Computed values

I4/mmm Cs2HgO2(101) on C2/c BiVO4(110) | r2SCAN+rVV10 | separation work 0.468 J m⁻² | shortest interatomic distance across the interface 2.15 Å | interface dipole (ID) -1.77 eV
YGe3 (010) [Cmcm] on top of CdS (110) [F-43m] | r2SCAN+rVV10 | shortest interatomic distance across the interface 2.62 Å | interface dipole (ID) -2.07 eV